{"formula": "hexagonal niobium cadmium gallium carbide Nb₄CdGaC₂", "sg": "No. 187", "xc": "DFT-r2SCAN", "optical reflectivity at a wavelength of 589 nm [%]": 43.95, "refractive index n (λ = 589 nm)": 3.224, "extinction coefficient at 589 nm": 2.272, "refractive index n (λ = 193 nm)": 2.069, "extinction coefficient at 193 nm": 2.499}
{"formula": "tetragonal lead sulfide", "sg": "No. 139", "xc": "TASK", "optical reflectivity at a wavelength of 589 nm [%]": 33.71, "refractive index n (λ = 589 nm)": 3.751, "refractive index n (λ = 193 nm)": 1.121, "extinction coefficient at 193 nm": 2.090, "observed": "PbS (Fm-3m): refractive index 3.91 (average index)"}
{"formula": "Mo2Ir3Co3", "sg": "Pm", "xc": "DFT-PBEsol", "optical reflectivity at a wavelength of 589 nm [%]": 66.51, "refractive index n (λ = 589 nm)": 5.076, "extinction coefficient at 589 nm": 4.869, "refractive index n (λ = 193 nm)": 0.975, "extinction coefficient at 193 nm": 2.512}
{"formula": "tetragonal ordered Ta₁.₂₅Nb₀.₇₅MnIn", "sg": "No. 107", "case": "at 7.5 GPa", "xc": "DFT-r2SCAN", "optical reflectivity at a wavelength of 589 nm [%]": 58.51, "refractive index n (λ = 589 nm)": 4.499, "extinction coefficient at 589 nm": 3.624, "refractive index n (λ = 193 nm)": 1.381, "extinction coefficient at 193 nm": 2.759}
{"formula": "MgHfTiAg", "sg": "P4mm", "xc": "TM", "optical reflectivity at a wavelength of 589 nm [%]": 60.43, "refractive index n (λ = 589 nm)": 3.081, "extinction coefficient at 589 nm": 3.807, "refractive index n (λ = 193 nm)": 0.907, "extinction coefficient at 193 nm": 2.043}
{"formula": "Hf2ZrN2", "sg": "R3m", "case": "at 10 GPa", "xc": "DFT-PBEsol", "optical reflectivity at a wavelength of 589 nm [%]": 55.64, "refractive index n (λ = 589 nm)": 2.749, "extinction coefficient at 589 nm": 3.276, "refractive index n (λ = 193 nm)": 2.316, "extinction coefficient at 193 nm": 1.805}
{"formula": "V3GaC", "sg": "Cmcm", "xc": "DFT-r2SCAN", "remark": "doubtful: two programs disagree under PBEsol", "optical reflectivity at a wavelength of 589 nm [%]": 52.69, "extinction coefficient at 589 nm": 3.062, "extinction coefficient at 193 nm": 2.335}
{"formula": "tetragonal ordered Ni₂CuIn₀.₅Ga₀.₅", "sg": "No. 139", "case": "on the lattice of Pt4Cu2InGa", "xc": "DFT-r2SCAN", "optical reflectivity at a wavelength of 589 nm [%]": 52.95, "refractive index n (λ = 589 nm)": 2.609, "extinction coefficient at 589 nm": 3.026, "refractive index n (λ = 193 nm)": 1.057, "extinction coefficient at 193 nm": 1.994}
{"formula": "Ba2Ag4CuGe3", "sg": "P-4m2", "case": "+1.5% biaxial strain in the (001) plane, other dimensions held", "xc": "DFT-PBEsol", "optical reflectivity at a wavelength of 589 nm [%]": 55.65, "refractive index n (λ = 589 nm)": 2.180, "extinction coefficient at 589 nm": 3.090, "refractive index n (λ = 193 nm)": 1.088, "extinction coefficient at 193 nm": 1.768}
{"formula": "hexagonal tungsten disilicide", "sg": "No. 180", "case": "-1% uniaxial strain along [0001]", "xc": "DFT-PBEsol", "optical reflectivity at a wavelength of 589 nm [%]": 53.80, "refractive index n (λ = 589 nm)": 5.245, "extinction coefficient at 589 nm": 2.532, "refractive index n (λ = 193 nm)": 2.351, "extinction coefficient at 193 nm": 3.655, "observed": "unstrained WSi2 (C11b, I4/mmm): refractive index 1.073 (single crystal, at 193.7 nm, along c, reflectivity and ellipsometry)"}
{"formula": "orthorhombic intermetallic Ta₃Pt₅", "sg": "No. 65", "xc": "DFT-PBEsol", "optical reflectivity at a wavelength of 589 nm [%]": 58.83}
{"formula": "ZrV2C", "sg": "Cmcm", "xc": "DFT-r2SCAN", "optical reflectivity at a wavelength of 589 nm [%]": 49.59, "refractive index n (λ = 589 nm)": 3.874, "extinction coefficient at 589 nm": 2.643, "refractive index n (λ = 193 nm)": 1.803, "extinction coefficient at 193 nm": 2.746}
{"formula": "orthorhombic Ag₃GeS₄", "sg": "No. 31", "case": "+2% uniaxial strain along [001]", "xc": "MS2", "optical reflectivity at a wavelength of 589 nm [%]": 14.12, "refractive index n (λ = 589 nm)": 2.184, "extinction coefficient at 589 nm": 0.183, "refractive index n (λ = 193 nm)": 2.206, "extinction coefficient at 193 nm": 1.375}
{"formula": "cubic intermetallic MnZn₁₂", "sg": "No. 204", "case": "on the lattice of MnAl12", "xc": "DFT-PBEsol", "optical reflectivity at a wavelength of 589 nm [%]": 79.84, "refractive index n (λ = 589 nm)": 2.234, "extinction coefficient at 589 nm": 5.819, "refractive index n (λ = 193 nm)": 0.314, "extinction coefficient at 193 nm": 1.646}
{"formula": "tetragonal intermetallic Lu₂IrCo", "sg": "No. 123", "case": "at 10 GPa", "xc": "DFT-r2SCAN", "optical reflectivity at a wavelength of 589 nm [%]": 50.03, "refractive index n (λ = 589 nm)": 2.861, "extinction coefficient at 589 nm": 2.827, "refractive index n (λ = 193 nm)": 1.844, "extinction coefficient at 193 nm": 2.279}
{"formula": "tetragonal intermetallic Pd₁₂AuSn₃", "sg": "No. 123", "xc": "AM05", "optical reflectivity at a wavelength of 589 nm [%]": 63.03, "refractive index n (λ = 589 nm)": 2.900, "extinction coefficient at 589 nm": 4.021, "refractive index n (λ = 193 nm)": 1.432, "extinction coefficient at 193 nm": 1.639}
{"formula": "orthorhombic titanium tin molybdenum sulfide Ti₂SnMoS₈", "sg": "No. 25", "xc": "rev-vdW-DF2", "optical reflectivity at a wavelength of 589 nm [%]": 36.63, "refractive index n (λ = 589 nm)": 2.962, "refractive index n (λ = 193 nm)": 1.606, "extinction coefficient at 193 nm": 2.277}
{"formula": "YPd5Se", "sg": "P4/mmm", "xc": "DFT (LDA)", "optical reflectivity at a wavelength of 589 nm [%]": 52.63, "refractive index n (λ = 589 nm)": 3.050, "extinction coefficient at 589 nm": 3.058, "refractive index n (λ = 193 nm)": 1.408, "extinction coefficient at 193 nm": 1.841}
{"formula": "CaRhN", "sg": "P42/mmc", "xc": "r2SCAN-L", "remark": "doubtful", "optical reflectivity at a wavelength of 589 nm [%]": 52.28, "refractive index n (λ = 589 nm)": 1.296, "extinction coefficient at 589 nm": 2.365}
{"formula": "monoclinic intermetallic Ru₃Cu₂Al₅", "sg": "No. 10", "xc": "DFT-PBEsol", "optical reflectivity at a wavelength of 589 nm [%]": 53.50, "refractive index n (λ = 589 nm)": 2.964, "extinction coefficient at 589 nm": 3.128, "refractive index n (λ = 193 nm)": 2.219, "extinction coefficient at 193 nm": 2.255}
{"formula": "In5GeS4", "sg": "I4/m", "case": "on the lattice of Sc5GeS4", "xc": "DFT-PBEsol", "optical reflectivity at a wavelength of 589 nm [%]": 31.91, "refractive index n (λ = 589 nm)": 2.533, "extinction coefficient at 589 nm": 1.549, "refractive index n (λ = 193 nm)": 1.213, "extinction coefficient at 193 nm": 2.440}
{"formula": "tetragonal rhodium silver phosphide Rh₅AgP", "sg": "No. 123", "case": "on the lattice of Pd5AgP", "xc": "DFT-PBEsol", "optical reflectivity at a wavelength of 589 nm [%]": 65.56, "refractive index n (λ = 589 nm)": 2.022, "extinction coefficient at 589 nm": 3.789, "refractive index n (λ = 193 nm)": 1.145, "extinction coefficient at 193 nm": 1.773}
{"formula": "tetragonal intermetallic Cr₂Ga", "sg": "No. 140", "xc": "DFT-r2SCAN", "remark": "doubtful: it relaxed to a cell whose proportions differ from the given one's by over 8%", "optical reflectivity at a wavelength of 589 nm [%]": 53.44, "refractive index n (λ = 589 nm)": 4.353, "extinction coefficient at 589 nm": 2.956, "refractive index n (λ = 193 nm)": 1.759, "extinction coefficient at 193 nm": 2.159}
{"formula": "rhombohedral magnesium lanthanum chromium oxide MgLa₂CrO₆", "sg": "No. 148", "case": "+1.6% biaxial strain in the (0001) plane, other dimensions held", "xc": "DFT-PBEsol", "optical reflectivity at a wavelength of 589 nm [%]": 18.98, "refractive index n (λ = 589 nm)": 2.530, "extinction coefficient at 589 nm": 0.173, "refractive index n (λ = 193 nm)": 2.156, "extinction coefficient at 193 nm": 1.076}
{"formula": "orthorhombic ordered Cd₀.₂Hg₀.₆Mg₀.₂Se", "sg": "No. 44", "case": "at 1.5 GPa", "xc": "DFT-PBEsol", "optical reflectivity at a wavelength of 589 nm [%]": 31.87, "refractive index n (λ = 589 nm)": 3.320, "refractive index n (λ = 193 nm)": 2.188, "extinction coefficient at 193 nm": 1.675}
{"formula": "rhombohedral SbNiF₆", "sg": "No. 148", "case": "at 4.5 GPa", "xc": "DFT-PBEsol", "optical reflectivity at a wavelength of 589 nm [%]": 30.66, "refractive index n (λ = 589 nm)": 1.164, "extinction coefficient at 589 nm": 1.425, "refractive index n (λ = 193 nm)": 1.404, "extinction coefficient at 193 nm": 0.712}
{"formula": "CaZnCdWO6", "sg": "R3", "xc": "DFT-HSE06", "optical reflectivity at a wavelength of 589 nm [%]": 11.90, "refractive index n (λ = 589 nm)": 2.053, "extinction coefficient at 589 nm": 0.000, "refractive index n (λ = 193 nm)": 1.672, "extinction coefficient at 193 nm": 1.159}
{"formula": "tetragonal Na₂PbSiSe₄", "sg": "No. 121", "xc": "DFT-PBEsol", "remark": "doubtful: two programs disagree under PBEsol", "optical reflectivity at a wavelength of 589 nm [%]": 22.01, "extinction coefficient at 589 nm": 1.203}
{"formula": "orthorhombic lithium cobalt nitride LiCoN", "sg": "No. 31", "case": "+4.5% biaxial strain in the (010) plane", "xc": "DFT-r2SCAN", "optical reflectivity at a wavelength of 589 nm [%]": 58.18, "refractive index n (λ = 589 nm)": 3.009, "extinction coefficient at 589 nm": 3.565, "refractive index n (λ = 193 nm)": 1.623, "extinction coefficient at 193 nm": 1.629}
{"formula": "Sn2Ge2SSe3", "sg": "I4/mmm", "case": "at 4 GPa", "xc": "DFT-r2SCAN", "optical reflectivity at a wavelength of 589 nm [%]": 62.97, "refractive index n (λ = 589 nm)": 4.876, "extinction coefficient at 589 nm": 4.260, "refractive index n (λ = 193 nm)": 0.936, "extinction coefficient at 193 nm": 1.673}
{"formula": "CsCl-type PdIn", "case": "+1.2% biaxial strain in the (110) plane", "xc": "DFT-PBEsol", "optical reflectivity at a wavelength of 589 nm [%]": 49.71, "refractive index n (λ = 589 nm)": 1.824, "extinction coefficient at 589 nm": 2.556, "refractive index n (λ = 193 nm)": 1.401, "extinction coefficient at 193 nm": 2.231}
{"formula": "tetragonal intermetallic Mo₂Cu₃", "sg": "No. 129", "xc": "MS-PBEl", "remark": "doubtful", "optical reflectivity at a wavelength of 589 nm [%]": 57.45, "refractive index n (λ = 589 nm)": 3.214, "extinction coefficient at 589 nm": 3.530, "extinction coefficient at 193 nm": 2.393}